reaction MoCl4* + SiH3* → MoCl3* + SiH3Cl* on Si-terminated hexagonal MoSi2(10-11) by optB88-vdW//rev-vdW-DF2 (remark: this method puts whole depositions too far uphill; the surface itself rearranges) -> reaction energy relative to isolated adsorbed species, without coadsorbate interactions -0.21 eV
Mo(CH<sub>2</sub>CHCHCH<sub>2</sub>)<sub>3</sub>(a) → Mo(CH<sub>2</sub>CHCHCH<sub>2</sub>)<sub>2</sub>(CH<sub>2</sub>CHCHCH)(a) + H(a) on the Mo(110) facet by r2SCAN+rVV10//rev-vdW-DF2 (remark: this method puts whole depositions too far uphill) -> reaction energy relative to isolated adsorbed species, without coadsorbate interactions -1.37 eV
AlI<sub>4</sub>* → AlI<sub>3</sub>* + I* on the Al-terminated Al<sub>3</sub>Ta(110) surface by r2SCAN+rVV10//rev-vdW-DF2 (remark: this method puts whole depositions too far uphill; a bond is so stretched that an adsorbate may be little more than its pieces) -> reaction energy relative to isolated adsorbed species, without coadsorbate interactions -0.82 eV
(0001)-oriented α-quartz (SiO<sub>2</sub>) with 9.7 × 10¹⁴ geminal surface hydroxyls per cm², etch step (*O)SiCl3 + HCl(g) + H2O(g) → *OH + H2O(g) + SiCl4(g) (HCl breaking the last Si-O back bond, with H2O as the proton's relay; once the site has reacted with 1 HCl), 1.44 nm² cell by HSE06-D3(BJ)//r2SCAN+rVV10 with a ωB97M-V cluster correction (remark: not checked against measurements) -> overall reaction energy (isolated reactants to isolated products) 0.12 eV, final-state energy relative to the separated reactants (products still adsorbed) -0.56 eV, energy required to desorb both gaseous products 0.68 eV
clean Si(001)-(2×1) apart from the reaction site, reaction SiHCl2* → SiHCl* + Cl* (decomposition of an adsorbed fragment; the group's Cl moves to a surface Si atom that is three or more bonds from its site, and its Si atom bonds to a surface Si atom that is two bonds from its site) at the two atoms of one dimer (Si-SiHCl2 and Si-H), 2.36 nm² cell by RPBE//r2SCAN+rVV10 (remark: not checked against measurements; a state with two lone dangling bonds may have a lower, spin-polarized form) -> reaction energy, E(products) − E(reactants) -0.29 eV
H loss from cyclo[C(CHCH)CH(O)CHCHCHCH]* to the surface, giving cyclo[C(CHC)CH(O)CHCHCHCH]* + H*, on Ru(10-15) by r2SCAN+rVV10//rev-vdW-DF2 (remark: not checked against measurements) -> reaction energy relative to isolated adsorbed species, without coadsorbate interactions -0.85 eV
porous organosilicate glass (SiCOH) with two methyl groups to three Si (modelled as Si27C18O45H54), reaction Si-CH3 + H2 → Si-H + CH4 of one molecule with one Si-CH3 bond, at one 1.83 Å bond picked for a low product, with the attacked Si bonded to 3 O and 1 C, and the leaving C to 3 H and 1 Si at angles of 110°, 110° and 111° to the bond by r2SCAN+rVV10 (remark: this method missed its lab check on reaction energies; the glass is a bond-switching model) -> net reaction energy (zero at infinitely separated molecule and glass, byproduct evolved as free gas, exothermic negative) -0.07 eV
OH-terminated amorphous HfO<sub>2</sub> (6.7 OH nm⁻²), reaction [C2H5S]* + Hf(NMe2)4 → NMe2* + [C2H5S]Hf(NMe2)3 (Hf(NMe2)4 = tetrakis(dimethylamido)hafnium) at a full inhibitor layer of ethanethiol (bound by EtSH + OH* → C2H5S* + H2O; 3.3 per nm²), less one molecule per cell,, 1.19 nm² cell by HSE06-D3(BJ)//r2SCAN+rVV10 (remark: not checked against measurements; one patch of a glass that a learned potential made; the separated products may be too high) -> overall reaction energy, separated reactants to separated products 0.34 eV
C<sub>2</sub>H<sub>2</sub>_ad → 2 CH_ad on Pt(111) by RPBE//rev-vdW-DF2 (remark: not checked against measurements) -> reaction energy relative to isolated adsorbed species, without coadsorbate interactions -0.66 eV
the reaction Rh(CH2CHCH2)3* → Rh(CH2CHCH2)2* + CH2CHCH2* on Al/Rh-terminated RhAl(110) by rev-vdW-DF2 (remark: this method puts whole depositions too far uphill) -> reaction energy relative to isolated adsorbed species, without coadsorbate interactions -2.44 eV
decomposition of the BN adsorbate to B and N adatoms on rhodium (111) by rev-vdW-DF2 (remark: not checked against measurements) -> reaction energy relative to isolated adsorbed species, without coadsorbate interactions -0.24 eV
amorphous SiO<sub>2</sub> containing one OH for every six silicon atoms (simulated as Si<sub>36</sub>O<sub>75</sub>H<sub>6</sub>), reaction Si-O + HCl → Si-Cl + H-O of one molecule with one Si-O bond, at one 1.61 Å bond picked for a low product, with the attacked Si bonded to 4 O, and the leaving O to 2 Si at an angle of 141° to the bond by r2SCAN on r2SCAN+rVV10 geometries (remark: the same calculation in r2SCAN+rVV10 missed its lab check on reaction energies; the glass is a bond-switching model) -> reaction energy relative to the gas-phase molecule and the pristine glass (negative = exothermic) 0.03 eV
breakdown of CH<sub>3</sub>NCH already adsorbed on Al/Sc-terminated Al<sub>3</sub>Sc(111) into CH<sub>3</sub>N* and CH* by rev-vdW-DF2 (remark: not checked against measurements) -> reaction energy relative to isolated adsorbed species, without coadsorbate interactions -0.60 eV
bare Cu(111), reaction Hf(NEtMe)4 → Hf(NEtMe)3* + NEtMe* (Hf(NEtMe)4 = tetrakis(ethylmethylamido)hafnium) at a full inhibitor layer of ethanol (bound by EtOH → C2H5O* + ½ H2; 4.7 per nm²), less one molecule per cell,, 1.48 nm² cell by r2SCAN+rVV10 (remark: not checked against measurements; a product has no bond to the surface, and might desorb; includes a rearrangement of the surface; the inhibitors move aside, over an unknown barrier) -> final-state energy with products adsorbed, relative to reactants at infinite separation -1.20 eV
the reaction N(CH3)2* → CH3NCH2* + H* on Si-terminated MnP-type RhSi(011) (axes b < a < c) by rev-vdW-DF2 (remark: not checked against measurements) -> reaction energy relative to isolated adsorbed species, without coadsorbate interactions 0.55 eV
surface reaction Ta(NH<sub>2</sub>)(HI)* → Ta(NH<sub>2</sub>)* + HI* on the N termination of ε-phase TaN(10-11) by RPBE//rev-vdW-DF2 (remark: this method puts whole depositions too far uphill) -> reaction energy relative to isolated adsorbed species, without coadsorbate interactions -0.08 eV